Calculated properties

[r²SCAN] Ga12GeY4 in Im-3m: average Bader volume per Y atom = 16.2 Å^3, average Bader volume per Ga atom = 20.3 Å^3, average Bader volume per Ge atom = 21.8 Å^3